Simulation summary

NbWGe2Si2 [C2/m], (100) surface, 16.3 Å film by r²SCAN => mean distance to the closest neighbouring atom 2.612 Å, z$_{max}$ − z$_{min}$ of the slab's atomic positions 14.93 Å, min. internuclear distance 2.486 Å
η2-AlCu [C2/m], (100)-oriented surface, film 15.9 angstroms in thickness by GGA-PBE => mean distance to the closest neighbouring atom 2.467 Å, z$_{max}$ − z$_{min}$ of the slab's atomic positions 14.57 Å, min. internuclear distance 2.355 Å
Ga$_2$AlAs$_2$Sb [P3m1], (11-20)-oriented surface, film 6.2 angstroms in thickness by r²SCAN => mean distance to the closest neighbouring atom 2.476 Å, z$_{max}$ − z$_{min}$ of the slab's atomic positions 4.933 Å, min. internuclear distance 2.422 Å
GaNO$_4$ [I-4], (100)-oriented surface, film 9.1 angstroms in thickness by GGA-PBEsol => mean distance to the closest neighbouring atom 1.428 Å, z$_{max}$ − z$_{min}$ of the slab's atomic positions 10.92 Å, min. internuclear distance 1.205 Å
Ga$_4$AlN$_3$P$_2$ [R3m], (11-20)-oriented surface, film 6.8 angstroms in thickness by GGA-PBEsol => mean distance to the closest neighbouring atom 2.004 Å, z$_{max}$ − z$_{min}$ of the slab's atomic positions 6.510 Å, min. internuclear distance 1.810 Å
NiAs-type CrSb [P63/mmc], (11-20) surface, 6.0 Å film by GGA-PBE => mean distance to the closest neighbouring atom 2.695 Å, z$_{max}$ − z$_{min}$ of the slab's atomic positions 3.999 Å, min. internuclear distance 2.690 Å
CuAl$_5$ [P2/m], (001)-oriented surface, film 20.0 angstroms in thickness by DFT-LDA => mean distance to the closest neighbouring atom 2.648 Å, z$_{max}$ − z$_{min}$ of the slab's atomic positions 18.22 Å, min. internuclear distance 2.552 Å
NiAuSn$_2$ [P-3m1], (10-10)-oriented surface, film 10.8 angstroms in thickness by GGA-PBE => mean distance to the closest neighbouring atom 2.632 Å, z$_{max}$ − z$_{min}$ of the slab's atomic positions 9.432 Å, min. internuclear distance 2.589 Å
GaP, slab cut parallel to the (110) plane, thickness of about 10 Å, with substitution of the outermost P by N by GGA-PBEsol => mean distance to the closest neighbouring atom 2.129 Å, thickness between the outermost atoms 6.748 Å, nearest-neighbour distance from a substitution site to the rest of the slab 1.923 Å
R-Nb$_2$O$_5$, (100)-oriented surface, film 6.4 angstroms in thickness by GGA-PBEsol => mean distance to the closest neighbouring atom 1.851 Å, z$_{max}$ − z$_{min}$ of the slab's atomic positions 4.568 Å, min. internuclear distance 1.791 Å
ZnAl$_2$ [P-3m1], (10-10)-oriented surface, film 14.5 angstroms in thickness by GGA-PBEsol => mean distance to the closest neighbouring atom 2.704 Å, z$_{max}$ − z$_{min}$ of the slab's atomic positions 13.86 Å, min. internuclear distance 2.660 Å
YCo$_2$B$_2$ [I4/mmm], (101)-oriented surface, film 6.6 angstroms in thickness by GGA-PBE => mean distance to the closest neighbouring atom 2.106 Å, z$_{max}$ − z$_{min}$ of the slab's atomic positions 5.252 Å, min. internuclear distance 1.894 Å